When the perfect screw dislocation in AlAs in F-43m (Burgers vector 1/2⟨110⟩, line along ⟨110⟩, core structure: glide set, reconstructed with a double period, dipole array with cores 20 Å apart) is calculated with HSE06 on r²SCAN geometries (remark: not checked against measurements), the E/L (core + elastic) is 0.826 eV/Å. We ran r2SCAN on Hf segregant at the Ti-terminated Mo(110)/TiN(111) coincidence interface (1 solute per 0.98 nm², 14:13 surface unit cell match, twist angle 0.8°, TiN strain 0.2% and -2.7%) (remark: not checked against measurements; an idealized interface, with no sites tried inside the TiN) and found that its E<sub>seg</sub>^FS, solute from a bulk substitutional site in Mo to the TiN fracture surface (negative = binding) is 1.55 eV. When the reaction PH2* + H* → PH* + H2(g) (elimination from an adsorbed fragment; the group's H leaves with the other site's H) at a threefold atom at the trench's edge and the dimer atom that it bears (Ga-PH2 and As-H) on β2 phase of the otherwise clean GaAs(001)-(2×4) surface (2.55 nm² supercell) is calculated with r²SCAN+rVV10 (remark: not checked against measurements; the path's product lies well above the lowest), the reaction energy with products at infinite separation is 1.56 eV, the reaction energy to the adsorbed products, before desorption is 1.49 eV and the E<sub>des</sub> of the gaseous product is 0.07 eV. We ran HSE06 + a hydrogenic model with r²SCAN's band mass on a Be-on-Al substitution (BeAl) in ordered Ga<sub>0.875</sub>Al<sub>0.125</sub>As in F-43m (chemically ordered alloy) (remark: spin-orbit coupling matters here, and is left out; not checked against measurements) and found that its (0/−1) acceptor level above the valence band is 0.04 eV and its (0/−1) acceptor level below the conduction band is 1.45 eV. When the Ag-vacancy pair (AgZn–VZn) in ZnO (net charge +1, spin quantum number 1, approx. C1 local symmetry) is calculated with r²SCAN on HSE06 geometries (remark: the ground state is unsure), the total spin population on the Ag atoms is 0.00 electrons, the total spin population on the O atoms is 1.83 electrons and the total spin population on the Zn atoms is 0.17 electrons. When a C atom (in C2H5; bonded to 3 H and C; one of 2 alike) of reacted AlEt3 (split into C2H5Al (on Pd) and 2 × C2H5 (on Pd)) on pristine Pd(111) (surface coverage 0.95 nm⁻²) is calculated with r²SCAN ΔSCF on r²SCAN+rVV10 geometries (remark: its lab check passed, but had no case like this; other products may be lower), the E<sub>B</sub>(C 1s) (E<sub>F</sub> = 0, calibrated to one experimental line) is 283.94 eV. When adsorbed CH<sub>3</sub>F on Si–Ti-terminated C54-TiSi<sub>2</sub>(131) (lattice constants ordered a < b < c) is calculated with r²SCAN+rVV10//rev-vdW-DF2 (remark: the same calculation in rev-vdW-DF2 missed its lab check on binding energies), the ΔG of adsorption at 200 °C and a pressure of 10 Pa, harmonic adsorbate model is 0.18 eV, the ΔG of adsorption at 300 °C and a pressure of 10 Pa, harmonic adsorbate model is 0.39 eV and the ΔG of adsorption at 400 °C and a pressure of 10 Pa, harmonic adsorbate model is 0.60 eV. We ran HSE06 on an O vacancy decorated with 2 H atoms in the interfacial region of orthorhombic HfO<sub>2</sub>(100) on amorphous SiO<sub>2</sub> (0.3 Å from interface 1, on the orthorhombic HfO<sub>2</sub> side) (remark: one site in one model; this method missed its lab check) and found that its E(+2/0) − E<sub>v</sub>, orthorhombic HfO<sub>2</sub> is 3.85 eV. We ran r2SCAN on an O atom (bonded to 1 In, 1 Ga and 2 Zn; 2.87 Å from the defect) at an O vacancy (charge 0; the missing O was bonded to 2 In and 2 Ga; nearest metals In at 1.9 Å, Ga at 2.1 Å, Ga at 2.2 Å, In at 2.4 Å and Zn at 2.9 Å) in amorphous In-Ga-Zn oxide (In:Ga:Zn = 2:1:2) (remark: such values missed their lab check; a learned potential made the glass; it may ionize in a larger cell; the sign means little, as η is near 1) and found that its C_Q (e²qQ/h) of ¹⁷O is -3.57 MHz and its electric-field-gradient (EFG) asymmetry η is 0.97. When atomic F adsorbed on Al-terminated Al3Ti(110) precovered with 15.0 F per nm² (1.4 nm² cell) is calculated with RPBE//rev-vdW-DF2 (remark: the same calculation in rev-vdW-DF2 missed its lab check on clean surfaces; the surface itself rearranges; the layer rearranges into a higher form than its reference, and a lower one may exist; an adsorbed state may be short-lived; the layer has a lower arrangement that the search missed; may include a further rebuilding of the surface), the chemisorption or physisorption energy (negative if bound) is -4.52 eV and the change in adsorbate binding energy from the clean surface (positive = weakened, negative = strengthened) is 0.41 eV. We ran r²SCAN ΔSCF on HSE06 geometries on a Si atom (bonded to 3 O at 1.59 to 1.84 Å and 1 N at 1.67 Å; 2.8 Å from the defect's centre; 2.2 Å into the amorphous Si4O5N2 from the interface) at an O vacancy (charge +1; spin moment 1 μB; 4.7 Å into the amorphous Si4O5N2 from the interface) in a stack of Si4O5N2 on Si(001) (remark: atoms' shifts narrowly missed their lab check; one small model of the interface; the mean of any spin-split line; atoms move off their sites; a bond of the stack has broken; the frozen core made Si's shifts 12% too large in test molecules) and found that its Si 2p CLS vs. the same atom with the defect absent is 0.82 eV. We ran r2SCAN on the Al-N pair (AlLa–NO) in A-La<sub>2</sub>O<sub>3</sub> (charge +4, at a 4-fold site of O, C1 symmetry, atom: the defect's N, with 2 O, 1 Al and 2 La as neighbours) and found that its Einstein frequency along the stiffest axis (all other atoms fixed) is 979 cm-1, its single-atom vibrational frequency along the axis of intermediate stiffness with all other atoms frozen is 744 cm-1 and its lowest principal Einstein frequency of the atom with the rest of the lattice held fixed is 355 cm-1. When Br on Si's site in diamond cubic Si in Fd-3m (charge +2, 1 unpaired electron, no free-carrier scattering, 1e20 defects/cm³, 300 K, relaxation-time approximation) is calculated with HSE06 (partly with r²SCAN force constants) + T-matrix and Boltzmann transport (remark: the same calculation in r2SCAN missed its lab check on dopants that give free carriers; leaves out scattering by the defect's spin or reorientation; from a small supercell, whose images affect the defect strongly; rough, as an atom is too loosely held to be harmonic), the cut-off frequency below which phonon modes account for 50% of the lattice heat conduction is 1.3 THz and the phonon mean free path at 50% cumulative thermal conductivity is 440 nm. We ran G0W0@ωB97X-D3(BJ)//ωB97X-D3(BJ) on gaseous GeCl2(OH2) (name: aquadichlorogermanium) (remark: not checked against measurements) and found that its binding energy of occupied level 10, counted from the highest, with levels of like energy grouped is 20.4 eV, its binding energy of occupied level 11, counted from the highest, with levels of like energy grouped is 24.1 eV, its binding energy of occupied level 12, counted from the highest, with levels of like energy grouped is 24.9 eV and its binding energy of occupied level 13, counted from the highest, with levels of like energy grouped is 34.1 eV. We ran r²SCAN molecular dynamics on the recoil ejection of NH2 from the surface of surface obtained by adding 5.6 H atoms per nm² to the bare (100) face of TiN (surface-normal impulse toward the vacuum on all of NH<sub>2</sub>, linked to the slab by 2 N–Ti bonds, its N located 0.71 Å below the uppermost atom, 0.71 nm² cell at 0 K) (remark: not checked against measurements) and found that its estimated residual outward kinetic energy of NH<sub>2</sub> after escape, for a recoil energy of 4.055 eV is 0.13 eV and its estimated residual outward kinetic energy of NH<sub>2</sub> after escape, for a recoil energy of 5.963 eV is 2.01 eV. When interstitial As (As<sub>i</sub>) in ordered Mg<sub>0.75</sub>Cd<sub>0.25</sub>Te in P-43m (chemically ordered alloy) is calculated with DD-RSH-CAM (remark: a lower state may be missing; spin-orbit coupling matters here, and is left out; this method missed its lab check), the (+1/−1) transition level above the valence band is 1.72 eV and the (+1/−1) transition level below the conduction band is 1.64 eV.